compound	functional	remark	E_ad at the lower side of the step edge (isolated-atom reference, negative = stable) [eV]
Au monomer at an A step (square microfacet) on Hf(0001)	r²SCAN+rVV10	this method missed its lab check on metal adatoms; the program warned about an electronic state; the slab's magnetism may be an artefact	-5.400
Pd monomer at an A step (square microfacet) on Ru(0001)	r²SCAN+rVV10	this method missed its lab check on metal adatoms; the slab's magnetism may be an artefact	-5.023
single Mg atom adsorbed at the B step edge (triangular microfacet) of Au(111)	RPBE	the same calculation in r2SCAN+rVV10 missed its lab check on metal adatoms	-2.244
Ta monomer at an A step (square microfacet) on Rh(111)	RPBE	the same calculation in r2SCAN+rVV10 missed its lab check on metal adatoms; the adatom is metastable, as it's lower once it enters or rearranges the surface	-8.385
Bi monomer at an A step (square microfacet) on Pd(111)	RPBE	the same calculation in r2SCAN+rVV10 missed its lab check on metal adatoms; the slab's magnetism may be an artefact	-4.207
a single In adatom at an A step (with a square microfacet) of Ir(111)	PBEsol	the same calculation in r2SCAN+rVV10 missed its lab check on metal adatoms	-4.799
a single Al adatom at a B step (with a triangular microfacet), with Zn in every second site of its edge, of Al(111)	r²SCAN+rVV10	this method missed its lab check on metal adatoms; the adatom is metastable, as it's lower once it enters or rearranges the surface; the added element's arrangement is assumed	-3.397
single Rh adatom at a densely packed step edge of Pt(100)	r²SCAN+rVV10	this method missed its lab check on metal adatoms; the program warned about an electronic state; functionals disagree on its spin	-5.241
single Co adatom at a densely packed step edge of V(110)	PBEsol	the same calculation in r2SCAN+rVV10 missed its lab check on metal adatoms; the adatom is metastable, as it's lower once it enters or rearranges the surface; functionals disagree on its spin	-6.054